Computed values

formula; symmetry; system; theory; remark; result
Pd2AuZn; P4/mmm; Cu substituting for Au, 1 in 8; GGA-PBEsol; -; electronic density of states near the Fermi level (within about 0.4 eV) 0.285 states/eV per atom
tetragonal CsO2; I4/mmm, #139; Rb_Cs, 1 in 8; GGA-PBEsol; -; electronic density of states near the Fermi level (within about 0.4 eV) 1.426 states/eV per atom
tetragonal Zr2Zn3; P4/mbm, #127; V_Zr⁰, 30-atom cell; GGA-PBEsol; -; electronic density of states near the Fermi level (within about 0.4 eV) 0.672 states/eV per atom
La3Au8In3; P-1; neutral Au-on-La antisite (17-fold site), 28-atom cell; HSE; -; electronic density of states near the Fermi level (within about 0.4 eV) 0.393 states/eV per atom
orthorhombic Cu3SbTe4; Pmn2_1, #31; Bi_Sb, 1 in 4; DFT-LDA; -; electronic density of states near the Fermi level (within about 0.4 eV) 0.475 states/eV per atom
orthorhombic LaCoPb2Si; Fmm2, #42; -; r²SCAN; -; "electronic density of states near the Fermi level (within about 0.4 eV) 0.392 states/eV per atom; G_VRH 38.77 GPa; aggregate Young's modulus Y (VRH) 99.39 GPa; ν_VRH 0.282; longitudinal sound speed in the polycrystalline material 3.714 km s⁻¹; polycrystalline shear wave velocity 2.047 km s⁻¹"
Cr3Si-type Mo3Si; -; -; r2SCAN-L; -; electronic density of states near the Fermi level (within about 0.4 eV) 0.490 states/eV per atom
hexagonal YPt2Al3; P6/mmm, #191; -; GGA-PBEsol; -; electronic density of states near the Fermi level (within about 0.4 eV) 0.393 states/eV per atom
trigonal Ta10Ga6N; P-31m, #162; -; r²SCAN; doubtful: the average over energy may be far from the value at the Fermi level itself, and can even change the other way; electronic density of states near the Fermi level (within about 0.4 eV) 0.371 states/eV per atom
Nb3Ru5B2; P4/mbm; neutral Ru vacancy (4-fold site), 40-atom cell; GGA-PBEsol; -; electronic density of states near the Fermi level (within about 0.4 eV) 0.334 states/eV per atom
monoclinic ordered Ba0.25Ca0.75Al2; Cm, #8; Zn_Al (site 2 of 4), 1 in 24; GGA-PBEsol; -; electronic density of states near the Fermi level (within about 0.4 eV) 0.519 states/eV per atom
tetragonal V2MoFe; P4/mmm, #123; Vac_V⁰, 32-atom cell; r²SCAN; -; electronic density of states near the Fermi level (within about 0.4 eV) 0.687 states/eV per atom
trigonal W3Mo3Cr2N8; P3m1, #156; -; OFR2; -; electronic density of states near the Fermi level (within about 0.4 eV) 0.510 states/eV per atom
hexagonal Hf4InN3; P6_3/mmc, #194; P_N (site 2 of 2), 1 in 18; SCAN+rVV10; -; electronic density of states near the Fermi level (within about 0.4 eV) 0.236 states/eV per atom
monoclinic NiCuAl2; Cm, #8; Ni_Al⁰ (next to 9 Al and 3 Ni), 36-atom cell; optB86b-vdW; -; electronic density of states near the Fermi level (within about 0.4 eV) 0.554 states/eV per atom
1T-TiTe2; -; -; vdW-DF3-opt2; -; electronic density of states near the Fermi level (within about 0.4 eV) 0.533 states/eV per atom
hexagonal Y5Si3; P6_3/mcm, #193; Hf_Y (8-fold site), 1 in 20; r2SCAN+SOC; -; electronic density of states near the Fermi level (within about 0.4 eV) 0.595 states/eV per atom
AuCu3-type UIn3; -; Ga_In, 1 in 24; r²SCAN; -; "electronic density of states near the Fermi level (within about 0.4 eV) 0.491 states/eV per atom; total magnetic moment per cell 0.000 μB"
CaTi2O4; Cmcm; Cr substituting for Ca, 1 in 6; r²SCAN; doubtful: the cells may be in different spin or electronic states, so their differences needn't come from the stated change; electronic density of states near the Fermi level (within about 0.4 eV) 0.364 states/eV per atom
hexagonal Hf4GaAlN2; P-6m2, #187; Ga_Al⁰, 32-atom cell; r²SCAN; -; electronic density of states near the Fermi level (within about 0.4 eV) 0.311 states/eV per atom
trigonal Ru5Co; P-3m1, #164; -; WC; -; "electronic density of states near the Fermi level (within about 0.4 eV) 0.922 states/eV per atom; degree of spin polarisation around EF -5.27 %; largest on-site spin moment 1.254 μB"
monoclinic Hf2TiInC; P2/m, #10; -; r²SCAN; -; electronic density of states near the Fermi level (within about 0.4 eV) 0.625 states/eV per atom
hexagonal TaZn2; P6_3/mmc, #194; -; r²SCAN; -; electronic density of states near the Fermi level (within about 0.4 eV) 0.544 states/eV per atom
4Hb-TaSe2; -; -; rev-vdW-DF2; -; electronic density of states near the Fermi level (within about 0.4 eV) 0.564 states/eV per atom
HfNb2IrO8; Cmmm; neutral Hf-on-Nb antisite, 24-atom cell; BLYP; -; electronic density of states near the Fermi level (within about 0.4 eV) 0.107 states/eV per atom
hexagonal CaZn2; P6_3/mmc, #194; Al_Zn (6-fold site), 1 in 24; r2SCAN+SOC; -; electronic density of states near the Fermi level (within about 0.4 eV) 0.411 states/eV per atom
tetragonal Mg2Pt4AlSi3; P-4m2, #115; Al_Mg⁰, 40-atom cell; GGA-PBEsol; -; electronic density of states near the Fermi level (within about 0.4 eV) 0.395 states/eV per atom
tetragonal MgLa2CBi; P4/mmm, #123; B_i⁰, 40-atom cell; r2SCAN+D3(BJ); -; electronic density of states near the Fermi level (within about 0.4 eV) 0.405 states/eV per atom
AgInSe2; R-3m; Ga substituting for In, 1 in 7; OFR2; -; electronic density of states near the Fermi level (within about 0.4 eV) 0.326 states/eV per atom
alpha-Sn; Fd-3m; Al substituting for Sn, 3.12% Al; GGA-PBEsol; doubtful; electronic density of states near the Fermi level (within about 0.4 eV) 0.149 states/eV per atom
Hf4C3Ge; P63/mmc; neutral C vacancy (site 1 of 2), 48-atom cell; r2SCAN-L; -; electronic density of states near the Fermi level (within about 0.4 eV) 0.267 states/eV per atom
orthorhombic MnFe2Ni9; Cmmm, #65; Ag_Ni (site 4 of 4), 5.56% Ag; r²SCAN; -; "electronic density of states near the Fermi level (within about 0.4 eV) 0.559 states/eV per atom; degree of spin polarisation around EF -48.37 %; total magnetic moment per cell 31.57 μB; largest on-site spin moment 3.723 μB"